hydroxylated monoclinic ZrO2(-111) surface (4.5 bridging OH/nm²), surface Zr atom (bonded to 7 O and H; 1.2 Å below the adsorbate-free surface's top heavy atom) beside intact adsorbed SiH2(NEt2)2, adsorbed at a surface density of 0.75 × 10¹⁴ per cm² by r²SCAN ΔSCF on r²SCAN+rVV10 geometries (remark: its lab check passed, but had no case like this; a bond of the surface opens; less sure for a transition metal in a compound) -> XPS chemical shift of Zr 3d5/2 from the substrate component 0.24 eV, initial-state contribution to the substrate-referenced zirconium 3d5/2 binding-energy shift 0.26 eV, ΔBE_final(Zr 3d5/2) vs. substrate peak -0.02 eV